Simulation summary

- IrPTe in Pmn21: PET-OMat-S+D3(BJ) (machine-learned potential) volume 19.0 A^3/atom
- Ag4AuZr in P6/mmm: SevenNet-l3i5 (machine-learned potential) shear modulus (VRH average) 22.86 GPa, isotropic Young's modulus in the Voigt–Reuss–Hill (VRH) scheme 63.25 GPa, elastic tensor component C11 137.8 GPa, elastic tensor component C12 80.91 GPa, elastic tensor component C13 50.92 GPa, elastic tensor component C33 172.4 GPa
- MgHfZrPd in P4mm: HSE06 computed band gap 0.00 eV
- BiCsN in C2/m: LDA DOS within ~0.4 eV of EF 0.644 states/eV per atom